Computed values

HSE06-D3(BJ)//r2SCAN+rVV10 gives the etch step (*O)SiF3 + H(g) → *O• + SiHF3(g) (H• breaking the last Si-O back bond, from the Si side; once the site has reacted with 1 HF) on α-quartz SiO2(0001) with 9.7 F per nm² (1.44 nm² cell) (remark: this method missed its lab check on barriers; a lower path may exist; semilocal DFT tends to lower or remove radicals' barriers) a ΔE_overall (maximum of later-state minus earlier-state energy, incl. desorption) of 2.47 eV.